Simulation summary

When Cs2Na2SeTe in P4mm is calculated with r²SCAN, the computed smallest valence-to-conduction band gap at the same k-point is 2.652 eV.